Calculated properties

Task: estimate the HSE06 result for interstitial Co in monoclinic HfO2 (space group P21/c) (charge +1, spin 1, about Ci symmetry, nucleus: Hf with 7 O at 2.04 to 2.24 Å, 3.79 Å from the atom with the most spin, mean of 2 alike).
Answer: local spin population from Voronoi analysis 0.002 electrons and d-orbital spin population in the atom's PAW sphere 0.002 electrons

Task: estimate the LAK on r²SCAN geometries result for a Ga atom (bonded to 4 O; 3.52 Å from the defect) at interstitial H (charge -1; as a hydroxyl; nearest metals Zn at 2.4 Å, Ga at 2.4 Å, Ga at 2.5 Å, In at 2.7 Å and Zn at 2.7 Å) in InGaZnO4 quenched into the amorphous state at 270 K ps⁻¹ (remark: such values missed their lab check; a learned potential made the glass; the structure isn't a minimum in HSE06; it may ionize in a larger cell; metals trap two of the electrons, and in HSE06 such forms are almost never as stable as charge +1).
Answer: ⁷¹Ga NMR quadrupolar coupling parameter C_Q 9.8 MHz

Task: estimate the PW6B95-D3(BJ)//ωB97X-D3(BJ) result for the gas-phase abstraction Si(CH3)3(N(CH3)2) + OH → Si(CH2)(CH3)2(N(CH3)2) + H2O.
Answer: ΔH_rxn at 298 K -66.4 kJ/mol

Q: What does HSE06+rVV10 on r²SCAN+rVV10 geometries give for Cd adatom on free-standing tetravacancy graphene (missing one C and its 3 nearest neighbours) (remark: the same calculation in r2SCAN+rVV10 missed its lab check; the saddle is unconfirmed)?
A: The energy of the transition state for crossing the sheet, with the free atom as zero is 1.15 eV and the transition-state energy for passing through the sheet, relative to an adatom on the pristine sheet is 1.32 eV.

Task: estimate the r²SCAN+rVV10//rev-vdW-DF2 result for *BHCl2 → *BHCl + *Cl over Rh(111) (remark: not checked against measurements; the slab's lower magnetic state isn't used).
Answer: reaction energy E_rxn, non-interacting separate adsorbates -0.24 eV

Task: estimate the r2SCAN result for the point defect Fe_i in alpha-quartz SiO2 (net spin 3 μB at charge -1 and 2 μB at charge -2, in a metastable form at charge -1) (remark: such values missed their lab check).
Answer: free-to-bound emission linewidth at 0 K (hole capture in charge state -2) 0.55 eV

Q: What does CCSD(T)//PBE0-D3(BJ) give for the gas-phase reaction CHCCHCCCHCHO → CHCCHCCCH + HCO (remark: not checked against measurements)?
A: The enthalpy of reaction at 298 K is 333.7 kJ/mol.

Q: What does r²SCAN molecular dynamics give for the recoil ejection of GeCl from the surface of Si0.5Ge0.5(100)-(2×1):Cl surface with one Cl bonded to each dimer atom (kick along the outward normal to the group GeCl as a whole, which has 2 Ge-Ge and 1 Ge-Si bonds to the surface and whose Ge lies 2.05 Å below the highest atom, 1.22 nm² cell at 0 K) (remark: not checked against measurements)?
A: The estimated final outward KE of escaped GeCl following a recoil of 7.011 eV is 0.23 eV and the estimated final outward KE of escaped GeCl following a recoil of 7.397 eV is 0.74 eV.

Task: estimate the r2SCAN result for the (Sn_In + F_i) complex in c-In2O3 (charge 0, on the In site with 6 O at 2.18 Å, atom: Sn with 6 O at 2.01 to 2.11 Å, part of the defect).
Answer: net Bader charge on Sn in the ground state 2.49 e

Task: estimate the harmonic transition-state theory on r²SCAN+rVV10//rev-vdW-DF2 result for the reaction of adsorbed cyclo[CCH2CH2CHCHCH2CH2CH] with adsorbed O to adsorbed cyclo[CCCH2CH2CHCHCH2CH2] and OH on Ru(0001) (remark: the same calculation in rev-vdW-DF2 missed its lab check on barriers).
Answer: base-10 logarithm of the per-site forward rate constant in s⁻¹ at 200 °C and unit coverages 1.1, base-10 logarithm of the per-site forward rate constant in s⁻¹ at 300 °C and unit coverages 3.3, base-10 logarithm of the per-site forward rate constant in s⁻¹ at 400 °C and unit coverages 4.8 and log10 of the reverse rate constant in s⁻¹ at 300 °C, per site at unit coverages 4.7

Task: estimate the r2SCAN result for the Σ9 (114)[1-10] symmetric tilt grain boundary in rock-salt TiN.
Answer: shortest nitrogen-nitrogen distance 2.84 Å, d_min(N-Ti) 1.87 Å and shortest titanium-titanium distance 2.85 Å

Q: What does RPBE give for F at the Mo(110)/TiN(111) coincidence interface with N-terminated TiN (one solute atom per 0.98 nm², matched at 14:13 surface cells, rotated by 0.8°, TiN strained by 0.2% and -2.7%) (remark: the same calculation in r2SCAN missed its lab check; an idealized interface, with no sites tried inside the TiN; the fracture surfaces are metastable)?
A: The Rice-Wang strengthening energy per solute atom (positive = strengthening, negative = embrittling), solute remaining on the Mo surface is -3.41 eV.